First-principles data

Compound; Symmetry; System; Functional; Remark; E_surf [J m-2]; lab value
ferroelectric BaAl2O4; -; (10-12) surface plane; DFT-r2SCAN; -; 1.52; -
MgCdZn2Te4; I-4; (001) surface; DFT-r2SCAN; -; 0.40; -
Dy2SeS; R3m; (01-12) surface; DFT-r2SCAN; -; 0.94; -
La4Pd3Cu; Pmm2, #25; (001) surface plane; DFT (LDA); -; 0.82; -
Mn2Al2Ge; C2/m; (201) surface; DFT-r2SCAN; -; 1.33; -
Mg16Ta7NbN24; Pm; (010) surface; DFT-r2SCAN; -; 1.33; -
La9Ni5O19; Pmma, #51; (101) surface plane; DFT-r2SCAN; -; 1.22; -
NaZn2F5; Cmcm, #63; (100) surface plane; r²SCAN+rVV10; -; 0.58; -
Fe7PdSe16; R-3, #148; (12-32) surface plane; DFT-r2SCAN; -; 0.57; -
CePtSi; I41md, #109; (101) surface plane; DFT-r2SCAN; -; 1.36; -
Ta3W; Immm; (010) surface; DFT-r2SCAN; -; 2.82; -
TiNi6Ge; P4/mmm, #123; (112) surface plane, NM calculation; DFT-r2SCAN; -; 2.13; -
AgZnInSe3; I-42d, #122; (105) surface plane; r²SCAN+rVV10; -; 0.50; -
SrCu2Ga; R-3m, #166; (11-26) surface plane; DFT-r2SCAN; -; 0.97; -
Nb6Mo5Os; Immm; (015) surface; DFT-r2SCAN; -; 3.10; -
Zr6N; P-3m1, #164; (10-13) surface plane; DFT-r2SCAN; -; 1.83; -
Ti2NbSi; Cmcm, #63; (130) surface plane; DFT-r2SCAN; -; 2.16; -
Pr2ScSi2; P4/mbm, #127; (310) surface plane; DFT-r2SCAN; -; 1.23; -
Ti5N2; C2/c, #15; (310) surface plane; DFT-r2SCAN; -; 2.45; -
HfZr2O; C2/c, #15; (31-1) surface plane; DFT-r2SCAN; -; 1.97; -
LiNd2RuO6; P21/c, #14; (10-2) surface plane; DFT-r2SCAN; -; 1.15; -
Th2Ge; I4/mcm, #140; (321) surface plane; r²SCAN+rVV10; -; 1.62; -
calcite CaCO3; R-3c, #167; (10-14) surface plane; DFT-r2SCAN; -; 0.53; surface energy 0.23 J/m² (calcite, single crystal, (10-14) face, cleavage)
TiSBr; Pmmn, #59; (001) surface plane; r²SCAN+rVV10; -; 0.15; -
Sr23Hf4OsO32; Cmmm, #65; (110) surface plane; DFT-r2SCAN; -; 0.64; -
Th3Ge2; P4/mbm, #127; (211) surface plane; DFT-r2SCAN; -; 1.30; -
Fe4CoAl5; P4/mmm, #123; (105) surface plane; DFT-r2SCAN; -; 2.07; -
Zn16SnSi16Sb31; C2; (40-1) surface; DFT-r2SCAN; -; 0.69; -
Mn10Sn3Si3; P-62m, #189; (10-11) surface plane; DFT-r2SCAN; -; 1.06; -
Tl2Cu2SnTe4; Fmm2, #42; (010) surface plane; DFT-r2SCAN; may be polar; 0.32; -
CsCl-type MgAu; -; (211) surface plane; DFT-r2SCAN; -; 1.03; -
TiVIr2; Cmcm, #63; (110) surface plane; DFT-r2SCAN; -; 2.66; -